First-principles data

According to HSE06 + transition-state theory with r²SCAN prefactors, a-InGaZnO4 with interstitial H (168-atom sample no. 1) (remark: a learned potential made the glass; the activation energy is too high, to judge by measurements) has a log10 of the diffusion prefactor in cm²/s (charge +1, 100 to 400 °C) of -0.4.